Simulation summary

Task: estimate the r2SCAN+rVV10 result for Cs$_6$InPb$_8$ (R$\bar{3}$, #148).
Answer: magnetization M 0.00 Bohr magnetons per atom

Task: estimate the DFT (r2SCAN) result for C15 HfZn2 (Fd-3m).
Answer: magnetization M 0.34 Bohr magnetons per atom

Task: estimate the DFT (r2SCAN) result for AgBeAlO3 (R3m).
Answer: magnetization M 0.00 Bohr magnetons per atom

Task: estimate the DFT (r2SCAN) result for wurtzite BeS (P63mc).
Answer: magnetization M 0.00 Bohr magnetons per atom

Q: What does optB86b-vdW give for InBrF$_2$ (C2/m, #12)?
A: The magnetization M is 0.00 Bohr magnetons per atom.

Q: What does r2SCAN+rVV10 give for SnOF2 (C2/c)?
A: The magnetization M is 0.00 Bohr magnetons per atom.

Q: What does rev-vdW-DF2 give for tetragonal KZn2As2 (I4/mmm)?
A: The magnetization M is 0.00 Bohr magnetons per atom.

Task: estimate the DFT (r2SCAN) result for Nb2N3 (R-3c).
Answer: magnetization M 0.00 Bohr magnetons per atom

Q: What does DFT-PBEsol give for BaMgIn$_3$ (I$\bar{4}$m2, #119)?
A: The magnetization M is 0.00 Bohr magnetons per atom.

Q: What does DFT-PBE give for Zr3Ga (I-4)?
A: The magnetization M is 0.00 Bohr magnetons per atom.

Q: What does DFT (r2SCAN) give for Zr2O (P-3m1)?
A: The magnetization M is 0.00 Bohr magnetons per atom.

Task: estimate the DFT-PBE result for wurtz-stannite Li$_2$CdGeO$_4$.
Answer: magnetization M 0.00 Bohr magnetons per atom

Task: estimate the DFT (r2SCAN) result for V$_3$B$_4$ (P$\bar{4}$m2, #115).
Answer: magnetization M 0.00 Bohr magnetons per atom

Task: estimate the DFT (r2SCAN) result for SrTlInGa$_2$ (I$\bar{4}$m2, #119).
Answer: magnetization M 0.00 Bohr magnetons per atom

Task: estimate the r2SCAN+rVV10 result for KAsF6 (R-3).
Answer: magnetization M 0.00 Bohr magnetons per atom

Q: What does DFT (r2SCAN) give for Li$_2$In$_3$ (C2/m, #12)?
A: The magnetization M is 0.00 Bohr magnetons per atom.